hexagonal InGaO3 by an independent-particle absorption spectrum (r2SCAN+rVV10, shifted to HSE06's gap) => Δn at 589 nm 0.016, optical constant n at 589 nm 1.98, computed absorption onset relative to the band gap 0.26 eV
Zn2SbBF4 (space group Pna21, orthorhombic) by an independent-particle absorption spectrum (r2SCAN+rVV10, shifted to HSE06's gap) => Δn at 589 nm 0.155, optical constant n at 589 nm 2.17, computed absorption onset relative to the band gap 0.18 eV